compound	system	theory	remark	onset of the O K-edge absorption (where the cross-section reaches 0.25 Mb) [eV]	centroid of the O K-edge absorption (over 528 to 548 eV) [eV]	peak energy of the O K-edge absorption (1st of 2 peaks) [eV]	peak energy of the O K-edge absorption (2nd of 2 peaks) [eV]
amorphous-phase InGaZnO<sub>4</sub>	O atom (neighbours Ga at 1.80 Å (which has 4 O), Zn at 1.92 Å (4 O), Zn at 1.98 Å (5 O)), quenched structure 8, no defects, broadening of 1 eV, energy axis shifted so the ZnO peak matches experiment	r²SCAN with half a core hole	such values missed their lab check; a learned potential made the glass	531.97	539.27	536.1	541.8